compound & space group & system & theory & remark & result \\
\hline
breaking of the V-O bond in a cluster model of V$_{2}$O$_{5}$, VO(OH)$_{2}$-OVO(OH)$_{2}$, on reaction with HF$_{2}$⁻ in the aqueous phase & - & 3 further explicit waters, etchant at 1 mol/L, an alternative to the lowest path found, a path on which the metal first binds the new group & ωB97M-V/C-PCM//B3LYP-D4 & this method missed its lab check; the metal has fewer neighbors than in many solids, so may react far more easily than its film; the metal may hold too few waters; ωB97M-V's barriers on metals are below measured ones; forms with a further bridge, which can be much lower, were left out & ΔG‡ at 25 °C (maximum rise in G from the reactants or any prior minimum) 35.1 kJ mol⁻¹ \\
amorphous phase of Ga$_{2}$O$_{3}$ & - & reaction Ga-O + H2 → Ga-H + H-O of one molecule with one Ga-O bond, at one 1.79 Å bond picked for a low transition state, with the attacked Ga bonded to 4 O, and the leaving O to 2 Ga at an angle of 103° to the bond & transition-state theory on r²SCAN+rVV10 & not checked against measurements; a learned potential made the glass; other bonds change too; the search is unsure in glasses with a metal; reducing the cations instead may be far more favourable; no tunnelling or back reaction & intrinsic rate constant at 400 °C with the molecule in place at the bond (log10 of the value in s⁻¹) 8.5; intrinsic rate constant at 900 °C with the molecule in place at the bond (log10 of the value in s⁻¹) 9.3 \\
Pd(111) with 3.8 F/nm² on the terrace & - & etch step *PdF + *F → PdF2(g) (the Pd is an adatom, and takes F from the terrace), 1.05 nm² cell & RPBE//r²SCAN+rVV10 & not checked against measurements; its electronic state is in doubt; the open-shell product is less sure & reaction energy including product desorption 0.91 eV; ΔE$_{des}$ of the gaseous product 1.78 eV; product desorption energy, starting from its lowest-energy adsorption mode found 1.84 eV \\
a-InGaO (In:Ga = 1:5) & - & Ga atom (with a share of the trapped electrons; neighbours O at 1.90, 1.90 and 1.94 Å; nearest metal Ga at 2.65 Å; 1.55 Å from the defect) at an O vacancy (charge 0; the missing O was bonded to 3 Ga; nearest metals Ga at 1.5 Å, Ga at 1.6 Å, Ga at 2.1 Å, Ga at 3.3 Å and Ga at 3.4 Å) & DFT-r2SCAN & not checked against measurements; a learned potential made the glass; with the core hole its sign may differ & Ga 1s binding energy shift in the initial-state approximation, relative to the Ga mean in the pristine film 0.29 eV; initial-state gallium 1s core-electron binding energy minus that of the same atom without the defect -0.19 eV \\
4H-silicon carbide & P6$_{3}$mc & B-Si pair (B$_\text{C}$–Si$_\text{C}$), 4H polytype, charge -1, on the C site with 4 Si at 1.89 Å, atom: C with 4 Si at 1.85 to 1.89 Å, 3.1 Å from the defect & HSE06 ΔSCF on r²SCAN geometries & such values missed their lab check & carbon 1s core-electron binding energy minus its value at the same site in the defect-free lattice -0.56 eV; ΔE$_{B}$(C 1s) relative to the perfect-crystal C site average -0.54 eV \\
MoO(OH)$_{3}$(H$_{2}$O) + H$_{3}$PO$_{4}$ = MoO(H$_{2}$PO$_{4}$)(OH)$_{2}$(H$_{2}$O)$_{2}$ (aqueous) & - & ligand, in any protonation state: phosphate & ωB97M-V/SMD//B3LYP-D4 with 12 explicit outer waters & not checked against measurements, and ωB97M-V/SMD's mean absolute error on binding constants is 2.5 log units & log10 equilibrium constant (25 °C) 4.5; standard molar Gibbs energy of reaction at 25 °C -25.8 kJ mol⁻¹ \\
CH$_{3}$CH$_{2}$I(a) → CH$_{3}$CHI(a) + H(a) on the Rh(111) surface with a preadsorbed chlorine density of 6.0 atoms/nm² & - & 1.01 nm² cell & r²SCAN+rVV10//rev-vdW-DF2 & the same calculation in rev-vdW-DF2 missed its lab check on clean surfaces' barriers; the slab's lower magnetic state isn't used; the clean surface's value is doubtful & transition-state energy relative to that on the clean surface, both referenced to the gas phase 1.04 eV \\
m-hafnium oxide & - & C-Sc pair (C$_\text{O}$–Sc$_\text{Hf}$), charge 0, spin 1/2, on the O site with 3 Hf at a mean 2.08 Å, about C1 symmetry, nucleus: O with 4 Hf at 2.16 to 2.24 Å, 2.64 Å from the atom with the most spin & DFT-HSE06 & - & local p-channel spin population (PAW-sphere projection) 0.021 electrons \\
clean (110) surface of molybdenum & - & intact adsorbed HNEt2, coverage 0.89 per nm² & r²SCAN on r²SCAN+rVV10 geometries & - & work function with the adsorbate present 3.54 eV \\
hydroxyl-terminated bixbyite In$_{2}$O$_{3}$(111) with 3.4 bridging OH groups per square nanometer & - & N atom (in C12H33HfN4; bonded to 2 C and Hf; N-C 1.47 Å, N-Hf 2.11 Å) of reacted Hf(NEtMe)4 (turned into C12H33HfN4 (with H from the slab, on O)), coverage 0.56 per nm² & PBEsol ΔSCF on r²SCAN+rVV10 geometries & its lab check passed, but had no case like this; other products may be lower & E$_{B}$(N 1s) (adsorbate-free surface E$_{vac}$ = 0, calibrated to one experimental line) 402.68 eV \\
Ru (ruthenium) & P6$_{3}$/mmc & ordered alloy with scandium at a site fraction x = 1/16 on the ruthenium sublattice, neutral Ru15Sc cell of symmetry P-6m2, in tension along [0001], other stresses relaxed & DFT-r2SCAN & run without spin, though a magnetic state lies lower at the highest stress & spacing of the Ru-Ru neighbours stretched most by the load at 0% strain in tension 2.672 Å; spacing of the Ru-Ru neighbours stretched most by the load at 1% strain in tension 2.690 Å; spacing of the Ru-Ru neighbours stretched most by the load at 2.5% strain in tension 2.721 Å; spacing of the Ru-Ru neighbours stretched most by the load at 5% strain in tension 2.777 Å; spacing of the Ru-Ru neighbours stretched most by the load at 7.5% strain in tension 2.851 Å; spacing of the Ru-Ru neighbours stretched most by the load at 10% strain in tension 2.960 Å \\
amorphous Ga-Zn oxide (Ga:Zn = 1:2) & - & Zn atom (bonded to 4 O; 3.41 Å from the defect) at an O vacancy holding two H (charge +2; as one H on metal and a hydroxyl; the missing O was bonded to 1 Ga and 3 Zn; nearest metals Ga at 1.7 Å, Zn at 2.1 Å, Zn at 2.3 Å, Zn at 2.9 Å and Ga at 3.4 Å) & LAK on r²SCAN geometries & such values missed their lab check; a learned potential made the glass & nuclear quadrupole coupling constant C_Q of ⁶⁷Zn 31.0 MHz \\
α-tellurium dioxide & P4$_{1}$2$_{1}$2 & Ca dopant on a Te site & r²SCAN with HSE06 band edges & the host's gap may be too narrow; the carriers probably lie mostly on the host's atoms & (0/2-) charge transition level above the VBM 1.26 eV; (0/2-) charge transition level below the CBM 2.91 eV \\
amorphous In-Ga-Zn-O (In:Ga:Zn = 1:1:2) & - & Zn atom (bonded to 5 O; to 4 O without the defect; 2.41 Å from the defect) at interstitial H (charge +1; as a hydroxyl; nearest metals Zn at 2.4 Å, Zn at 2.4 Å, Zn at 2.5 Å, In at 2.7 Å and Zn at 2.8 Å) & HSE06 on r²SCAN geometries & such values missed their lab check; a learned potential made the glass; includes a lasting rearrangement of the glass & nuclear quadrupole coupling constant C_Q of ⁶⁷Zn -9.1 MHz \\
hafnon (hafnium silicate) & - & P-Y pair (P$_\text{Si}$–Y$_\text{Hf}$), charge 0, atom: O with 1 P at 1.53 Å, 1 Hf at 2.21 Å and 1 Y at 2.43 Å, 1.5 Å from the defect & HSE06 ΔSCF on r²SCAN geometries & such values missed their lab check & O 1s binding energy shift with respect to the pristine bulk 0.92 eV \\
zinc-blende indium phosphide & F$\bar{4}$3m & antisite In on the P sublattice, charge -1, spin 1/2, about Cs symmetry, nucleus: P with 4 In at 2.54 to 2.61 Å, 4.14 Å from the atom with the most spin, mean of 2 alike & DFT-HSE06 & - & local spin population from Voronoi analysis 0.043 electrons; net s-electron spin within the atom's projector augmented-wave sphere 0.004 electrons; local p-channel spin population (PAW-sphere projection) 0.021 electrons \\